According to PBE, GeSi2N4 (space group P21/m) (+2% biaxial strain in the (001) plane) has a longest distance from Ge to its first shell of neighbours of 1.881 Å and a strain normal to the (001) plane of -1.446 %.